Relaxed structures from a DFT study of these cases:
- N on Si's site with added H near the interface of SiO2 on Si(001) (model 2)
- N on Si's site near the interface of SiO2 on Si(001) (model 2)

They can include metastable forms and reference structures, such as a clean host or a free molecule. Learned potentials proposed many of the starting structures, and made any amorphous part.

A periodic cell (H7NO84Si166, charge +1, net moment 1 μB), relaxed in HSE06:
258
Lattice="12.1738 0 0 0 12.1738 0 0.0833 -0.0539 29.9199" pbc="T T T"
H 12.095 8.177 0.073
Si 9.024 6.927 0.206
Si 7.021 10.735 0.569
Si 4.106 5.268 0.674
O 7.826 7.911 0.703
Si 0.933 0.401 0.839
O 8.595 5.557 0.948
Si 10.036 2.999 1.107
O 3.951 6.819 1.097
Si 11.13 7.743 1.095
H 3.529 1.227 1.208
Si 12.167 4.086 1.238
O 2.052 11.433 1.18
Si 4.92 1.751 1.251
Si 10.911 11.634 1.288
O 3.005 9.108 1.914
Si 7.317 8.838 1.972
Si 6.16 0.049 2.24
Si 1.132 2.339 2.303
Si 8.735 4.59 2.259
Si 4.753 3.768 2.369
Si 3.564 7.661 2.437
Si 9.929 1.145 2.506
Si 12.043 6.068 2.472
Si 10.995 9.642 2.483
Si 2.524 10.566 2.48
Si 5.596 8.02 3.549
Si 6.742 4.28 3.557
Si 9.039 9.191 3.644
Si 4.366 11.502 3.64
Si 7.94 0.661 3.659
Si 2.966 3.015 3.675
Si 1.799 6.682 3.702
Si 10.277 5.464 3.841
Si 0.641 10.219 3.842
Si 11.658 1.819 3.886
Si 6.145 6.138 4.917
Si 3.691 1.179 4.981
Si 7.32 2.484 5.005
Si 2.403 4.848 5.049
Si 8.508 10.999 5.041
Si 9.653 7.358 5.065
Si 4.951 9.732 5.055
Si 0.065 12.114 5.137
Si 10.984 3.66 5.171
Si 1.239 8.432 5.181
Si 4.302 5.492 6.311
Si 1.913 0.575 6.425
Si 5.498 1.84 6.36
Si 9.124 3.04 6.439
Si 7.873 6.717 6.425
Si 11.52 7.894 6.449
Si 3.109 9.111 6.43
Si 6.726 10.37 6.433
Si 10.358 11.553 6.415
Si 0.633 4.282 6.49
Si 4.904 3.677 7.718
Si 6.108 0.026 7.752
Si 9.755 1.202 7.776
Si 1.276 2.414 7.772
Si 8.523 4.886 7.773
Si 12.165 6.096 7.83
Si 3.702 7.282 7.752
Si 7.311 8.544 7.797
Si 10.971 9.747 7.789
Si 2.491 10.943 7.806
Si 7.93 0.595 9.123
Si 11.61 1.801 9.114
Si 3.097 3.056 9.114
Si 6.71 4.27 9.128
Si 1.861 6.724 9.126
Si 5.486 7.924 9.142
Si 9.155 9.15 9.139
Si 4.316 11.58 9.144
Si 10.336 5.477 9.165
Si 0.628 10.358 9.156
Si 12.168 0.001 10.54
Si 3.691 1.227 10.494
Si 7.316 2.413 10.463
Si 10.985 3.617 10.463
Si 2.494 4.893 10.463
Si 6.143 6.119 10.488
Si 9.792 7.352 10.494
Si 1.27 8.542 10.516
Si 4.885 9.751 10.509
Si 8.525 10.96 10.511
Si 9.149 2.988 11.801
Si 0.648 4.281 11.777
Si 4.328 5.499 11.837
Si 7.965 6.801 11.833
Si 1.873 0.576 11.854
Si 5.518 1.817 11.865
Si 11.614 7.95 11.875
Si 3.082 9.156 11.9
Si 6.713 10.325 11.869
Si 10.301 11.59 11.921
Si 8.663 4.918 13.001
Si 1.256 2.451 13.099
Si 4.973 3.68 13.191
Si 0.112 6.099 13.17
Si 3.792 7.331 13.213
Si 5.985 12.104 13.216
Si 9.615 1.234 13.329
Si 7.37 8.586 13.307
Si 10.977 9.773 13.264
Si 2.408 10.937 13.312
Si 11.614 1.824 14.447
Si 3.095 3.043 14.449
Si 6.88 4.487 14.379
Si 10.411 5.473 14.43
Si 1.961 6.727 14.504
Si 7.705 0.414 14.694
Si 5.562 7.94 14.679
Si 9.209 9.2 14.697
Si 0.557 10.383 14.7
Si 4.237 11.464 14.696
O 6.86 1.513 15.842
Si 11.085 3.654 15.756
Si 2.599 4.873 15.799
Si 9.627 7.172 15.84
Si 3.534 1.223 15.854
Si 6.627 6.255 15.948
Si 1.169 8.439 15.914
Si 12.115 0.148 15.994
Si 7.421 3.146 16.158
Si 4.879 9.639 16.155
Si 8.527 10.98 16.189
O 8.15 6.694 16.462
O 3.858 5.127 16.841
Si 5.469 1.764 16.979
Si 0.681 4.453 17.012
Si 11.638 7.304 17.129
Si 10.084 0.355 17.239
Si 9.505 2.751 17.216
N 6.006 3.377 17.176
Si 1.734 0.885 17.333
Si 2.864 9.188 17.376
Si 5.347 4.957 17.477
O 0.076 5.867 17.598
Si 6.786 10.049 17.56
H 2.167 11.937 18.204
O 5.797 0.905 18.28
O 11.481 8.076 18.534
Si 1.492 2.925 18.557
O 9.45 3.498 18.691
O 2.959 8.316 18.763
H 2.885 3.247 18.977
O 10.074 10.179 19.041
Si 5.973 11.65 19.035
O 5.234 5.189 19.084
O 8.939 7.906 19.323
Si 7.441 8.578 19.378
Si 10.51 11.693 19.391
Si 10.359 8.667 19.499
O 6.33 7.432 19.596
O 4.525 11.242 19.619
O 0.549 2.936 19.877
O 12.065 11.804 19.862
Si 9.078 3.197 20.242
O 8.018 1.986 20.273
Si 5.421 6.283 20.276
O 6.965 11.827 20.292
Si 2.928 8.115 20.38
H 7.421 9.443 20.572
O 9.593 12.124 20.65
O 3.988 6.924 20.709
O 2.352 11.985 20.813
O 1.436 7.807 20.908
Si 8.12 0.535 20.979
O 10.4 2.722 21.026
O 8.39 4.439 21.004
O 11.017 8.674 20.957
Si 3.675 11.057 20.981
O 3.353 9.486 21.111
Si 0.784 12.056 21.205
Si 11.99 2.707 21.285
O 6.154 5.631 21.572
Si 12.201 7.86 21.71
O 11.673 6.339 21.779
O 0.348 1.293 21.851
Si 7.292 4.644 22.194
O 0.567 10.905 22.277
O 4.54 11.481 22.262
H 7.944 0.553 22.43
O 0.126 3.841 22.364
O 6.629 3.228 22.639
Si 11.912 5.28 22.964
O 0.114 8.574 23.169
O 8.05 5.196 23.527
O 4.945 1.46 23.633
Si 12.175 10.144 23.567
O 0.992 5.826 23.791
O 10.663 10.672 23.808
Si 4.573 12.074 23.762
O 10.63 5.28 23.917
Si 6.058 2.555 24.008
O 3.112 11.857 24.413
Si 9.255 4.782 24.555
O 9.397 3.171 24.689
O 5.679 11.359 24.675
O 8.165 10.574 24.795
O 7.225 1.819 24.868
O 5.366 3.721 24.866
O 5.522 6.332 24.917
O 0.926 10.459 24.86
O 3.141 5.215 24.974
O 6.254 8.841 24.988
Si 9.675 11.068 25.029
O 9.582 0.518 25.168
Si 1.57 5.416 25.224
Si 8.751 1.89 25.428
Si 4.661 5.051 25.408
Si 6.69 10.34 25.389
Si 2.334 10.957 25.498
O 0.885 4.002 25.663
Si 5.944 7.551 25.889
O 3.241 9.695 25.934
O 9.07 5.467 26.012
O 1.253 6.635 26.239
O 10.269 10.21 26.258
O 2.856 2.468 26.469
Si 1.338 2.916 26.783
O 7.251 7.192 26.762
O 0.396 1.577 26.88
O 4.737 7.839 26.92
O 2.086 11.779 26.86
O 8.763 2.187 27.013
O 4.698 5.051 27.022
O 6.649 10.498 27.017
H 3.563 2.541 27.116
Si 8.187 5.985 27.27
Si 3.668 8.965 27.321
O 11.968 8.506 27.515
Si 1.036 7.434 27.627
Si 11.09 9.883 27.597
Si 0.862 0.235 27.694
O 7.252 4.74 27.74
O 11.977 11.208 27.884
O 2.361 8.298 27.994
O 5.364 2.853 28.078
Si 5.709 4.443 28.105
O 1.214 3.685 28.182
O 5.452 0.238 28.308
O 4.407 9.988 28.348
Si 5.807 10.82 28.391
O 9.276 0.151 28.538
Si 8.847 1.71 28.539
O 9.065 6.55 28.519
O 0.842 6.267 28.751
O 9.977 9.787 28.792
Si 5.821 1.631 29.05
O 1.268 0.719 29.188
O 7.414 1.792 29.271
Si 1.275 4.795 29.328
O 9.819 2.651 29.422
O 5.417 5.104 29.54
Si 9.379 11.094 29.619
O 2.817 4.796 29.853

A periodic cell (H7NO84Si166), relaxed in HSE06:
258
Lattice="12.1738 0 0 0 12.1738 0 0.0833 -0.0539 29.9199" pbc="T T T"
H 12.101 8.173 0.082
Si 9.034 6.931 0.218
Si 7.022 10.74 0.564
Si 4.112 5.269 0.689
O 7.834 7.917 0.703
Si 0.936 0.403 0.85
O 8.602 5.563 0.963
Si 10.044 3.005 1.115
O 3.947 6.819 1.107
Si 11.139 7.744 1.11
H 3.528 1.229 1.218
Si 0.006 4.09 1.243
O 2.054 11.431 1.186
Si 4.918 1.754 1.265
Si 10.913 11.636 1.297
O 3.007 9.107 1.924
Si 7.321 8.841 1.975
Si 6.163 0.048 2.245
Si 1.138 2.34 2.317
Si 8.744 4.593 2.274
Si 4.758 3.769 2.385
Si 9.935 1.149 2.514
Si 12.052 6.067 2.486
Si 3.567 7.662 2.451
Si 10.999 9.644 2.495
Si 2.526 10.567 2.489
Si 6.751 4.275 3.571
Si 5.605 8.015 3.555
Si 4.371 11.499 3.647
Si 7.947 0.657 3.668
Si 2.973 3.013 3.694
Si 1.806 6.68 3.719
Si 9.042 9.187 3.654
Si 11.663 1.817 3.901
Si 10.287 5.461 3.858
Si 0.647 10.22 3.855
Si 6.152 6.133 4.93
Si 3.701 1.174 4.996
Si 7.329 2.477 5.02
Si 2.413 4.845 5.069
Si 9.661 7.356 5.082
Si 4.962 9.728 5.059
Si 8.514 10.993 5.053
Si 10.993 3.657 5.19
Si 1.246 8.433 5.195
Si 0.069 12.11 5.155
Si 4.313 5.484 6.333
Si 1.923 0.567 6.439
Si 5.511 1.83 6.379
Si 7.879 6.705 6.439
Si 3.127 9.101 6.437
Si 6.73 10.367 6.444
Si 10.361 11.539 6.436
Si 9.134 3.029 6.458
Si 0.645 4.276 6.509
Si 11.529 7.897 6.467
Si 4.915 3.664 7.738
Si 6.122 0.018 7.779
Si 9.759 1.186 7.798
Si 1.287 2.403 7.791
Si 8.528 4.871 7.793
Si 12.178 6.096 7.841
Si 3.715 7.279 7.773
Si 7.311 8.537 7.801
Si 10.981 9.74 7.825
Si 2.517 10.931 7.809
Si 11.621 1.772 9.128
Si 3.109 3.039 9.137
Si 1.871 6.721 9.146
Si 7.943 0.582 9.161
Si 6.718 4.248 9.156
Si 10.353 5.466 9.17
Si 5.501 7.92 9.165
Si 9.142 9.13 9.154
Si 0.67 10.349 9.167
Si 4.326 11.574 9.167
Si 3.705 1.216 10.531
Si 7.309 2.392 10.512
Si 10.984 3.595 10.455
Si 2.5 4.882 10.47
Si 6.148 6.104 10.504
Si 9.77 7.325 10.505
Si 1.284 8.537 10.545
Si 4.912 9.754 10.535
Si 8.553 10.939 10.542
Si 0.067 -0.012 10.559
Si 9.168 2.968 11.813
Si 0.649 4.239 11.761
Si 4.329 5.488 11.846
Si 1.909 0.604 11.937
Si 5.505 1.793 11.932
Si 7.967 6.737 11.874
Si 11.586 7.952 11.866
Si 3.106 9.166 11.925
Si 6.729 10.343 11.911
Si 10.399 11.522 11.9
Si 8.595 4.836 13.089
Si 12.181 6.051 13.08
Si 9.746 1.166 13.229
Si 1.316 2.513 13.194
Si 4.956 3.687 13.23
Si 3.788 7.319 13.217
Si 7.396 8.563 13.292
Si 11.016 9.736 13.336
Si 6.049 12.108 13.318
Si 2.466 10.941 13.372
Si 1.828 6.722 14.338
Si 10.382 5.432 14.45
Si 11.646 1.82 14.456
Si 6.848 4.281 14.517
Si 7.895 0.556 14.614
Si 3.127 3.173 14.603
Si 5.621 7.865 14.655
Si 9.189 9.195 14.738
Si 0.631 10.347 14.777
Si 4.279 11.439 14.806
Si 11.038 3.615 15.798
Si 3.641 1.281 15.925
Si 7.418 2.475 15.883
Si 2.514 5.142 15.87
Si 9.588 7.139 15.854
Si 1.17 8.302 15.915
Si 12.169 0.149 16.003
Si 6.619 6.135 15.96
Si 4.885 9.464 16.209
Si 8.507 11.046 16.16
O 8.127 6.619 16.473
N 3.588 6.138 16.932
Si 5.436 2.224 17.101
Si 0.64 4.463 17.065
Si 10.123 0.335 17.222
Si 9.394 2.651 17.184
Si 11.578 7.263 17.153
Si 3.175 7.888 17.168
Si 1.791 0.894 17.338
O 4.905 3.744 17.533
Si 5.039 5.397 17.585
Si 6.716 10.226 17.586
O 12.121 5.824 17.702
H 2.161 11.908 18.187
O 5.757 1.305 18.415
O 11.429 8.114 18.519
Si 1.428 2.9 18.611
O 9.242 3.423 18.651
O 2.95 8.141 18.767
H 3.605 3.409 18.96
Si 5.873 11.954 18.975
O 10.024 10.216 19.065
O 5.219 5.661 19.176
O 8.869 7.975 19.313
O 2.776 3.302 19.437
Si 10.477 11.73 19.377
Si 10.311 8.7 19.492
Si 7.471 8.844 19.48
O 4.418 11.54 19.546
O 0.281 2.802 19.753
O 12.013 11.797 19.905
O 6.286 7.854 19.954
Si 8.934 3.264 20.235
O 6.875 11.929 20.246
O 7.878 2.072 20.424
Si 2.869 8.207 20.384
Si 5.413 6.606 20.478
O 9.525 0.06 20.587
H 7.721 9.744 20.616
O 2.273 0.032 20.846
O 8.258 4.553 20.94
O 1.384 7.894 20.924
O 3.199 9.692 20.894
Si 3.583 11.249 20.891
Si 8.043 0.573 20.985
O 3.967 7.158 20.968
O 10.96 8.713 20.959
O 10.255 2.877 21.069
Si 0.708 -0.031 21.234
Si 11.849 2.744 21.238
O 6.14 5.816 21.698
Si 12.152 7.926 21.717
O 11.633 6.405 21.803
O 0.153 1.341 21.879
O 0.13 3.905 22.24
Si 7.261 4.758 22.213
O 4.464 11.532 22.211
O 0.594 10.98 22.318
H 7.895 0.461 22.437
O 6.579 3.355 22.678
Si 11.925 5.303 22.93
O 0.076 8.636 23.179
O 8.103 5.25 23.522
O 4.953 1.488 23.605
Si 12.176 10.204 23.582
Si 4.558 12.105 23.713
O 1.02 5.817 23.76
O 10.667 10.74 23.822
O 10.681 5.258 23.938
Si 6.037 2.602 24.01
O 3.119 11.899 24.423
Si 9.284 4.806 24.558
O 5.677 11.354 24.59
O 9.392 3.196 24.714
O 8.162 10.592 24.79
O 7.213 1.857 24.856
O 5.326 3.713 24.927
O 5.55 6.323 24.946
O 0.93 10.49 24.883
O 3.142 5.264 25.013
O 6.262 8.846 24.974
Si 9.666 11.1 25.039
O 9.557 0.545 25.199
Si 1.56 5.429 25.212
Si 8.727 1.919 25.441
Si 4.656 5.068 25.446
Si 6.675 10.359 25.351
Si 2.346 10.988 25.501
O 0.894 4.006 25.654
Si 5.963 7.566 25.891
O 3.259 9.723 25.921
O 9.091 5.497 26.017
O 1.204 6.645 26.221
O 10.261 10.229 26.261
O 2.865 2.482 26.478
Si 1.346 2.93 26.782
O 7.272 7.225 26.772
O 0.408 1.587 26.884
O 4.75 7.862 26.914
O 2.104 11.793 26.876
O 8.726 2.207 27.029
O 6.611 10.536 26.979
H 3.572 2.56 27.124
O 4.691 5.077 27.062
Si 8.202 6.008 27.273
Si 3.673 8.984 27.306
O 11.962 8.52 27.52
Si 1.029 7.444 27.614
Si 11.088 9.899 27.596
Si 0.871 0.246 27.701
O 7.255 4.769 27.738
O 11.983 11.22 27.879
O 2.361 8.306 27.959
O 5.38 2.872 28.093
Si 5.719 4.463 28.125
O 1.214 3.702 28.178
O 5.447 0.258 28.315
O 4.401 10.002 28.346
Si 5.801 10.838 28.377
O 9.28 0.167 28.544
O 9.079 6.557 28.53
Si 8.841 1.723 28.552
O 0.862 6.281 28.748
O 9.979 9.803 28.793
Si 5.822 1.644 29.066
O 1.268 0.727 29.198
O 7.415 1.793 29.298
Si 1.288 4.806 29.33
O 9.818 2.665 29.429
O 5.438 5.11 29.567
Si 9.381 11.106 29.625
O 2.833 4.796 29.848

A periodic cell (H7NO84Si166, charge -1, net moment 1 μB), relaxed in HSE06:
258
Lattice="12.1738 0 0 0 12.1738 0 0.0833 -0.0539 29.9199" pbc="T T T"
H 12.057 8.157 0.079
Si 9.018 6.934 0.238
Si 7.017 10.741 0.574
Si 4.082 5.237 0.684
O 7.804 7.915 0.693
Si 0.912 0.403 0.852
O 8.567 5.559 0.957
H 3.513 1.213 1.148
Si 10.037 2.997 1.12
O 3.852 6.784 1.084
Si 11.113 7.735 1.124
Si 4.898 1.745 1.243
O 2.022 11.418 1.17
Si 12.169 4.086 1.251
Si 10.891 11.629 1.288
O 2.96 9.083 1.902
Si 7.286 8.83 1.97
Si 6.132 0.041 2.239
Si 1.107 2.324 2.325
Si 8.708 4.571 2.256
Si 4.718 3.743 2.384
Si 3.515 7.637 2.433
Si 9.899 1.134 2.506
Si 12.018 6.053 2.493
Si 10.962 9.638 2.49
Si 2.49 10.546 2.471
Si 5.561 7.983 3.524
Si 6.715 4.245 3.555
Si 9.003 9.166 3.643
Si 4.335 11.473 3.629
Si 7.911 0.64 3.662
Si 2.939 2.983 3.693
Si 1.77 6.655 3.716
Si 10.243 5.43 3.844
Si 0.613 10.198 3.841
Si 11.623 1.791 3.897
Si 6.102 6.101 4.905
Si 3.658 1.137 4.986
Si 7.282 2.451 5.012
Si 4.918 9.691 5.031
Si 8.468 10.967 5.038
Si 2.365 4.813 5.058
Si 9.606 7.321 5.058
Si 0.027 12.079 5.141
Si 10.941 3.627 5.179
Si 1.197 8.404 5.178
Si 4.266 5.444 6.313
Si 1.876 0.528 6.425
Si 5.464 1.791 6.366
Si 9.082 3.001 6.447
Si 7.825 6.67 6.414
Si 11.475 7.847 6.431
Si 3.083 9.06 6.408
Si 6.683 10.325 6.421
Si 10.317 11.502 6.415
Si 0.593 4.237 6.492
Si 4.859 3.623 7.722
Si 3.655 7.234 7.745
Si 9.714 1.152 7.769
Si 1.233 2.365 7.771
Si 8.464 4.843 7.779
Si 12.114 6.052 7.818
Si 7.254 8.491 7.78
Si 10.914 9.679 7.78
Si 2.463 10.879 7.777
Si 6.068 12.142 7.754
Si 7.9 0.527 9.117
Si 11.566 1.741 9.108
Si 3.05 2.994 9.119
Si 6.656 4.209 9.141
Si 1.809 6.667 9.114
Si 5.437 7.87 9.134
Si 9.092 9.068 9.129
Si 0.603 10.265 9.102
Si 4.266 11.518 9.135
Si 10.288 5.433 9.154
Si 10.922 3.57 10.442
Si 2.434 4.836 10.45
Si 3.641 1.154 10.493
Si 7.267 2.334 10.459
Si 6.065 6.063 10.49
Si 9.712 7.28 10.512
Si 1.205 8.471 10.509
Si 4.831 9.691 10.502
Si 8.494 10.879 10.494
Si 12.162 12.07 10.465
Si 1.81 0.478 11.829
Si 9.106 2.914 11.787
Si 0.582 4.225 11.753
Si 4.246 5.446 11.839
Si 6.663 10.281 11.845
Si 10.345 11.454 11.838
Si 5.47 1.727 11.861
Si 7.885 6.686 11.855
Si 11.538 7.895 11.88
Si 3.018 9.084 11.886
Si 1.179 2.367 13.033
Si 4.901 3.605 13.149
Si 8.497 4.774 13.061
Si 12.163 6.028 13.148
Si 9.691 1.081 13.17
Si 3.666 7.265 13.232
Si 5.994 12.036 13.247
Si 7.305 8.525 13.256
Si 10.974 9.716 13.319
Si 2.378 10.856 13.31
Si 3.021 2.907 14.331
Si 11.562 1.763 14.412
Si 10.287 5.37 14.411
Si 7.85 0.455 14.538
Si 6.756 4.202 14.502
Si 1.785 6.678 14.508
Si 5.512 7.85 14.619
Si 9.123 9.15 14.665
Si 4.214 11.339 14.696
Si 0.578 10.345 14.796
Si 2.432 4.728 15.61
Si 3.593 1.149 15.767
Si 7.319 2.339 15.797
Si 10.831 3.514 15.758
Si 9.485 7.104 15.771
Si 6.501 6.107 15.893
Si 12.201 0.204 16.025
Si 1.077 8.368 16.068
Si 8.48 10.971 16.112
Si 4.793 9.475 16.168
O 8.013 6.618 16.367
Si 0.493 4.342 16.858
Si 5.338 2.072 16.981
Si 9.217 2.51 17.146
Si 11.418 7.219 17.148
Si 10.099 0.275 17.16
N 5.505 5.76 17.191
Si 1.876 1.07 17.346
O 4.831 3.534 17.324
Si 3.934 5.021 17.378
O 12.126 5.791 17.38
Si 3.055 8.223 17.44
Si 6.653 10.184 17.506
O 3.312 6.657 17.648
H 2.243 12.109 18.232
O 5.634 1.198 18.333
Si 1.725 3.316 18.488
O 8.902 3.168 18.638
O 2.989 4.335 18.636
O 11.03 7.548 18.692
O 10.747 10.08 18.725
Si 5.936 11.908 18.933
O 2.958 8.828 18.964
Si 10.739 11.623 19.219
Si 10.376 8.736 19.527
Si 7.196 8.819 19.452
O 6.41 7.407 19.578
O 8.79 8.554 19.653
O 4.602 11.419 19.714
H 5.044 5.258 19.81
O 12.224 11.99 19.785
O 1.143 3.163 20.003
O 7.138 12.071 20.002
Si 9.136 3.173 20.24
O 10.733 3.157 20.455
Si 5.471 6.462 20.504
Si 2.998 8.421 20.533
O 9.711 11.746 20.474
H 6.756 9.62 20.617
O 2.436 0.117 20.924
O 4.144 7.334 20.921
Si 8.344 0.273 20.983
O 8.535 1.868 20.959
O 8.407 4.417 20.992
O 1.526 7.941 21.005
O 11.118 8.832 20.95
Si 12.187 2.964 21.119
Si 3.732 11.318 21.058
Si 0.838 0.109 21.173
O 3.294 9.795 21.332
Si 0.095 8.024 21.739
O 0.264 1.499 21.755
O 6.37 5.93 21.785
O 11.703 6.521 21.87
Si 7.395 4.755 22.227
O 0.108 3.99 22.346
O 0.581 11.143 22.265
O 4.658 11.735 22.311
H 8.059 12.004 22.348
O 6.595 3.405 22.672
Si 11.989 5.419 22.994
O 0.19 8.766 23.185
Si 12.229 10.338 23.538
O 8.232 5.194 23.558
Si 4.65 0.054 23.834
O 4.991 1.621 23.796
O 1.121 5.896 23.794
O 10.7 10.804 23.8
O 10.78 5.404 24.049
Si 6.15 2.694 24.055
O 3.191 11.971 24.476
Si 9.405 4.835 24.618
O 5.743 11.469 24.735
O 7.376 1.928 24.8
O 9.598 3.231 24.784
O 8.221 10.663 24.838
O 0.962 10.646 24.851
O 5.537 3.821 25.025
O 3.227 5.215 25.009
O 5.565 6.422 24.951
O 6.316 8.927 24.999
Si 9.74 11.137 25.049
O 9.674 0.578 25.246
Si 1.652 5.436 25.226
Si 6.745 10.424 25.416
Si 8.859 1.963 25.451
Si 4.743 5.132 25.473
Si 2.381 11.052 25.514
O 0.962 4.012 25.631
Si 6.006 7.642 25.906
O 3.247 9.747 25.923
O 9.135 5.509 26.069
O 10.342 10.222 26.236
O 1.32 6.628 26.274
O 2.881 2.49 26.592
Si 1.348 2.946 26.793
O 7.311 7.259 26.775
O 0.425 1.591 26.864
O 4.801 7.941 26.936
O 2.14 11.816 26.915
O 8.761 2.237 27.04
O 6.692 10.536 27.048
O 4.733 5.163 27.091
H 3.591 2.667 27.214
Si 8.229 6.04 27.295
Si 3.693 9.037 27.314
O 12.016 8.522 27.527
Si 1.089 7.453 27.644
Si 11.131 9.899 27.593
Si 0.888 0.265 27.708
O 7.28 4.811 27.779
O 12.011 11.227 27.891
O 2.407 8.336 27.992
O 5.394 2.918 28.096
Si 5.742 4.508 28.15
O 1.102 3.736 28.164
O 5.498 0.296 28.295
O 4.408 10.076 28.341
Si 5.828 10.873 28.401
O 9.255 0.164 28.533
O 9.104 6.588 28.548
Si 8.855 1.732 28.554
O 0.906 6.308 28.792
O 9.993 9.806 28.766
Si 5.842 1.682 29.06
O 1.248 0.762 29.209
O 7.432 1.845 29.303
Si 1.277 4.804 29.337
O 9.855 2.647 29.429
O 5.444 5.122 29.604
Si 9.377 11.098 29.606
O 2.842 4.717 29.795
